- hexacoordinate site on the (01-12) face of GaF3, reaction Ga(OCH3)3* → Ga vacancy + Ga(OCH3)3(g) at a top Ga atom (originally bonded to 6 F), periodic surface cell, 2.01 nm² in area: RPBE//r²SCAN+rVV10 (remark: not checked against measurements; a state may be metastable) desorption energy (E_des) of the etch product 1.77 eV
- polar orthorhombic (Pca21) ZrO2 with Si on 3.12% of the cation sites and Sn on 3.12% of the cation sites, stress-free, one quasi-random Zr30SiSnO64 cell, lowest unconstrained path found for polarization reversal in 32 formula units: HSE06 on r²SCAN+rVV10 geometries computed band-gap energy (at the transition state) 5.38 eV
- m-ZrO2 (111) slab in vacuum (P21/c, 5 cation layers), after adsorption of 3 HCl per 49 Å² on each of the two surfaces: r²SCAN+rVV10 (remark: not checked against measurements) surface stress σs parallel to the 7.33 Å side of the cell (+ tensile, − compressive) -0.96 N/m, transverse surface stress (90° to the 7.33 Å cell axis, tensile > 0) -2.03 N/m, absolute value of the shear surface stress τxy with x parallel to the 7.33 Å lattice vector 1.10 N/m
- osmium [P63/mmc], free-standing (0001) nanofilm (thickness 0.65 nm), slab of 3 atomic layers, ordered N adlayer (7.7 atoms/nm²) on the top surface, 300 K, transport along [11-20]: RPBE on rescaled r²SCAN geometries (remark: not checked against measurements) ballistic-limit G/W 9.42 G₀/nm, area-normalized ballistic conductance 1.12 ×10¹⁵ S/m², ballistic conductance per unit area relative to bulk 0.956, bulk-normalized conductivity (CRTA, same τ as bulk) 0.549, ballistic conductance ratio G/G_clean (same crystallographic direction) 0.760
- (111) face of TiN with a full O adlayer, one-third H-capped, occupying the positions of the missing next N layer, surface Ti atom (bonded to 3 O and H, and to Cl of the adsorbate; 0.6 Å above the adsorbate-free surface's top heavy atom) beside intact adsorbed TaCl5, areal coverage of 1.08 per square nanometer: RPBE ΔSCF on r²SCAN+rVV10 geometries (remark: its lab check passed, but had no case like this; an idealized termination; its calibration, in a metal, may not carry over; a bond of the surface opens) Ti 2p3/2 BE (vs. EF, one-point calibration to experiment) 455.79 eV
- Br-covered Al(100) at a coverage of 9.4 Br atoms/nm², starting from the clean surface, removal of one surface atom as AlBr2(g), periodic surface cell, 1.27 nm² in area: RPBE//r²SCAN+rVV10 (remark: not checked against measurements; a rebuilt layer, which a real surface needn't reach; an upper bound) minimum removal energy over the sites sampled, any ligands coming from the surface 1.17 eV
- monoclinic HfO2 [P21/c], S on O's site next to Zr on Hf's site, charge +1, spin 1/2, on the O site with 3 Hf at a mean 2.08 Å, about C1 symmetry, nucleus: O with 3 Hf at 2.08 to 2.14 Å, 2.58 Å from the atom with the most spin: r²SCAN on HSE06 geometries (remark: this charge is never the stable one) ¹⁷O NQCC -1.22 MHz, net unpaired spin inside the atomic Voronoi polyhedron 0.030 electrons
- hydroxylated anatase TiO2 (001) facet with 4.7 singly coordinated OH groups per nm², Al atom (bonded to 3 Cl, and to O of the surface) of intact adsorbed AlCl3, areal coverage of 0.78 per square nanometer: r²SCAN on r²SCAN+rVV10 geometries (remark: the real surface's full reconstruction is left out) ground-state q_Bader(Al) 2.41 e, Bader atomic charge q(Al) in the core-hole final state, hole charge counted 2.66 e, Bader electron gain ΔN of the adsorbate in response to core ionization (overestimates the transferred charge) 0.17
- wurtzite zinc oxide [P63mc], pair made of O-site N and Zn-site Si, most stable configuration of each charge state: DD-r²SCAN (remark: not checked against measurements) trace of the relaxation volume tensor for q = +1, EF at the VBM -3.3 Å^3, relaxation volume (charge state +1, electron reservoir at the CBM) -0.8 Å^3, slope of defect formation energy vs. (001) biaxial tensile strain, charge state +1, Fermi level at VBM 26 meV/%, strain derivative of the defect formation energy for uniaxial stress along [100] (tensile strain positive), charge state +1, EF at the VBM, minimum over defect orientations 7 meV/%, maximum strain derivative of the defect formation energy over orientations, uniaxial tension along [100], charge state +1, Fermi level at the VBM 7 meV/%
- gallium zinc oxide (amorphous, 1 Ga per 5 Zn), H atom (neighbours Ga at 1.58 Å (which has 3 O), Zn at 1.76 Å (3 O); nearest O at 2.44 and 2.60 Å) at an O vacancy holding one H (charge 0; as H on metal; the missing O was bonded to 2 Ga and 1 Zn; nearest metals Ga at 1.8 Å, Ga at 1.8 Å, Zn at 1.9 Å, Zn at 3.3 Å and Zn at 3.4 Å): r2SCAN (remark: a learned potential made the glass; it may ionize in a larger cell; this form is never the stable one in HSE06) s-like net spin within the atom's PAW radius 0.026 electrons
- indium zinc oxide (amorphous, 5 In per 1 Zn), O atom (bonded to 3 In and 1 Zn; 3.04 Å from the defect) at an O vacancy (charge 0; the missing O was bonded to 1 In and 2 Zn; nearest metals Zn at 1.6 Å, Zn at 1.6 Å, In at 1.8 Å, In at 3.1 Å and In at 3.6 Å): r2SCAN (remark: not checked against measurements; a learned potential made the glass; with the core hole its sign may differ) initial-state ΔBE(O 1s) vs. the O mean in the defect-free film 0.29 eV, initial-state O 1s core-level binding energy shift relative to the same atom in the defect-free structure 0.00 eV
- single adatom of Ag at a step of type A (square microfacet) on Zr(0001): transition-state theory on PBEsol (remark: the same calculation in r2SCAN+rVV10 missed its lab check on barriers) step-edge diffusion hop rate per path along the lower side of the step at 25 °C 1.6e+07 s⁻¹, step-edge diffusion hop rate per path along the lower side of the step at 100 °C 1.7e+08 s⁻¹, step-edge diffusion hop rate per path along the lower side of the step at 250 °C 2.6e+09 s⁻¹, step-edge diffusion hop rate per path along the lower side of the step at 400 °C 1.2e+10 s⁻¹
- Cl-loss step SiBr2Cl* → SiBr2* + Cl* on the ScSi(010) slab (Sc/Si-terminated, bulk cell edges c < a < b): r²SCAN+rVV10//rev-vdW-DF2 (remark: not checked against measurements) reaction energy with each species adsorbed separately -1.32 eV
- gaseous NI3, name: nitrogen triiodide: binary-encounter-Bethe (BEB) theory on Hartree-Fock orbitals with an ωB97M-V threshold (remark: this method missed its lab check) peak electron-impact TICS 17.0 Å²
- cubic SiC (3C, F-43m) with 3.12% of the carbon atoms replaced by cadmium (1.5×10²¹ cm⁻³), neutral dopants in a periodic supercell, undoped r2SCAN lattice parameters, without SOC: r2SCAN (remark: not checked against measurements; its carriers are neither clearly free nor bound) net magnetic moment per dopant 2.25 μ_B, magnetic moment of the cadmium atom 0.44 μ_B, spin magnetic moment on the atoms coordinating Cd 0.48 μ_B
- the reaction Al(acac)Cl* → Al(acac)* + Cl* on Al/Cu-terminated θ-CuAl2(101), acac: acetylacetonate: optB88-vdW//rev-vdW-DF2 (remark: this method puts whole depositions too far uphill) reaction energy with each species adsorbed separately 0.75 eV
- clean cobalt (0001) surface, ordered monolayer of the amine C10H6F17N (R-NH2 → RNH2*, R = 1H,1H,2H,2H-perfluorodecyl), coverage 2.72 molecules nm⁻², 1 per surface cell: optB88-vdW on rev-vdW-DF2 geometries (remark: not checked against measurements; noisy by about 0.05 eV) work function of the unfunctionalized surface 5.23 eV
- solid Hg(S2CNMe2)2, molecular crystal, space group C2/c, 2 formula units per primitive cell: PBE0-D4//rev-vdW-DF2 (remark: the same calculation in rev-vdW-DF2 missed its lab check on differences between like compounds; the molecule's bonding changes as it leaves the crystal) static sublimation energy without vibrational contributions 156.8 kJ mol⁻¹, molar sublimation enthalpy Δ_subH_m(298 K) 152.7 kJ mol⁻¹, ΔE_disp (D4 part of the static sublimation energy) 144.4 kJ mol⁻¹
- the gas-phase ligand exchange BBr3 + Al(C2H5)3 → BBr2CH2CH3 + Al(C2H5)2Br: ωB97M-V//ωB97X-D3(BJ) (remark: not checked against measurements) Δ‡H at 298 K (singlet PES, referenced to separated reactants) -5.1 kJ mol⁻¹
- rock-salt magnesium oxide, pair made of O-site N and an interstitial H atom, charge +1, Cs but nearly C3v symmetry, local vibrational mode: the 2nd highest of 3, a bend or wag of H across its bond to N: HSE06 at r²SCAN's lattice vibrational frequency in the harmonic approximation 1180 cm^-1
- polar Pca2₁ phase of Hf0.5Zr0.5O2 with 6.25 cat.% Ba and compensating vacancies on 3.12% of O sites, film orientation (001), biaxial strain 0%, alloy model: one Hf15Zr15Ba2O62 SQS, domain state: single, tensor axes: 1 = long axis, 3 = P direction from the fluorite reference: LDA (remark: not checked against measurements) second-order elastic constant C11 371 GPa, second-order elastic constant C22 328 GPa, second-order elastic constant C33 333 GPa, second-order elastic constant C23 109 GPa, second-order elastic constant C13 118 GPa, second-order elastic constant C12 143 GPa
- aqueous cleavage of the Si-H bond of Si-H at a corner of a ten-atom cage cut from silicon and capped with H, as on a (111) face (a cluster model of silicon) by NH2O⁻, 1 M etchant, 3 more waters treated explicitly, associative channel, distinct from the lowest-lying path found: ωB97M-V/C-PCM//B3LYP-D4 (remark: this method missed its lab check) ΔG‡(25 °C, largest rise from reactants or any earlier minimum) 104.9 kJ mol⁻¹
- elementary step SiHCH3* → CH3* + SiH* over Mo/Si-terminated MoSi2(110) (tetragonal phase): harmonic transition-state theory on optB88-vdW//rev-vdW-DF2 (remark: the same calculation in rev-vdW-DF2 missed its lab check on barriers) log10(k1/s⁻¹), forward step, T = 200 °C 2.0, log10(k1/s⁻¹), forward step, T = 300 °C 3.8, log10(k1/s⁻¹), forward step, T = 400 °C 5.2, log10 of the reverse reaction rate per site in s⁻¹ at unit coverages and 300 °C 9.2
- amorphous oxide with a metal composition of In:Ga:Zn = 1:4:1, Ga atom (bonded to 4 O; 4.00 Å from the defect) at an O vacancy with one H 2.5 Å away (charge +1; as H on metal; the missing O was bonded to 3 Ga; the metals nearest to the vacant site are Ga at 1.8 Å, Ga at 2.2 Å, Ga at 2.3 Å, Zn at 2.8 Å and Ga at 3.1 Å): r2SCAN (remark: such values missed their lab check; a learned potential made the glass) C_Q (e²qQ/h) of ⁷¹Ga 15.7 MHz, asymmetry parameter η of the electric field gradient tensor 0.57
- glassy Sc2O3, reaction Sc-O + HF → Sc-F + H-O of one molecule with one Sc-O bond, site: 2.03 Å Sc–O bond (typical), attacked Sc CN 6 (O), leaving O with 4 Sc neighbours at 92°, 98° and 119° to the bond, end point of the reaction: r²SCAN+rVV10 (remark: a learned potential made the glass; other bonds change too; the molecule falls apart with no barrier; the attacked bond doesn't fully break) partial charge of the attacked scandium from Bader analysis 2.08 e, q_Bader(leaving O) -1.39 e, Bader charge q of the F from the incoming molecule -0.82 e, Bader charge on the transferred H atom 0.64 e
- PtAl2 [Fm-3m], C migration by the interstitial mechanism, at rest C takes a site of Pt and pushes that atom out, at the highest saddle for diffusion in three dimensions, C next to 2 Al and 2 Pt: r2SCAN C Bader charge -1.70 e, C Bader volume 15.0 Å^3
- gas-phase ion-pair formation e⁻ + BCl2(iPr-amd) → BCl2⁻ + iPr-amd⁺ (rearranged) + e⁻, iPr-amd: N,N'-diisopropylacetamidinato: r²SCAN-D4//ωB97X-D3(BJ) (remark: not checked against measurements) thermochemical onset at 0 K 9.59 eV
- aqueous cleavage of the Si-N bond of Si(OPO(OH)2)(OH)2-NHSiH3 (a cluster model of nitride in phosphoric acid) by water (helped by NH3), 3 additional explicit water molecules, 1 M etchant, associative mechanism: LC-ωPBE-D3(BJ)/SMD//B3LYP-D4 (remark: this method missed its lab check) ΔG of the reactant complex vs. separated reactants (25 °C) -60.6 kJ mol⁻¹, first transition-state free energy with respect to infinitely separated reactants (silicon–oxygen bond formation and hydrogen transfer, 25 °C) -9.5 kJ mol⁻¹, ΔG(INT) vs. separated reactants (adduct, 25 °C) -50.1 kJ mol⁻¹, ΔG_TS2 relative to the free reactants (Si-N breaking, T = 25 °C) -41.5 kJ mol⁻¹, relative free energy of the product complex (PC) at 25 °C, with the sum of the isolated reactants set to zero -85.7 kJ mol⁻¹
- hydroxylated (0001) slab of hexagonal La2O3 (OH coverage: 10.0 nm⁻²), O atom (bonded to C, and to 2 La of the surface) of intact adsorbed acetic acid, areal coverage of 0.83 per square nanometer: r²SCAN on r²SCAN+rVV10 geometries (remark: one of several forms of this termination; the surface is metastable, as it has a lower form; at best metastable, as a reacted form is lower; a bond of the surface opens) ground-state q_Bader(O) -1.32 e
- amorphous oxide with a metal composition of In:Ga:Zn = 3:1:2, O atom (neighbours Ga at 1.89 Å (which has 5 O), In at 2.14 Å (6 O), In at 2.21 Å (6 O), In at 2.37 Å (5 O)), defect-free quenched configuration #7, spectral broadening 1 eV, measured ZnO peak used as the energy calibration standard: r²SCAN with a full core hole (remark: not checked against measurements; a learned potential made the glass) O K-edge absorption cross section at the 1st of 3 peaks 1.02 Mb, maximum cross-section σ_max of O K-edge absorption peak 2 of 3 0.60 Mb, maximum cross-section of the 3rd of 3 peaks in the O K-edge absorption spectrum 0.85 Mb
- fully F-covered Si(111) (one terminal F per top Si), reacted ZrCl4 (split into Cl3FZr (with F from the slab, on F) and Cl (on Si)), areal coverage of 0.87 per square nanometer: r²SCAN on r²SCAN+rVV10 geometries (remark: an idealized termination; other products may be lower) adsorbate-induced vacuum level shift relative to the adsorbate-free surface -0.08 eV
- silanol-terminated SiO2(101) in the α-cristobalite structure, αOH = 4.9 OH/nm² (single silanols only), reaction O-Fe(C5H5)* + N2H4 → O-Fe(NHNH2)* + CpH (co-reactant's ligand exchange; following O-H* + FeCp2 → O-Fe(C5H5)* + CpH; the grafted Fe is bonded to one O and one OH of the surface), slab model with a 1.63 nm² lateral cell: ωB97M-V//r²SCAN+rVV10 (remark: not checked against measurements) E_ads of the unreacted molecule (negative = bound) -1.02 eV, energy of the separated products relative to the separated reactants 0.77 eV, reaction energy from separated reactants to separated products, best site found 0.56 eV, energy of the adsorbed products relative to the separated reactants, before desorption 0.23 eV, product desorption energy 0.54 eV